Simulation summary

Within HSE06@PBE, the (11-20) surface of ferroelectric LiNbO3 in R3c (d_slab = 10.4 Å) is found to have a conduction band minimum below the vacuum level of 2.84 eV. Measurements on LiNbO3 (R3c) find an electron affinity of 1.5 eV.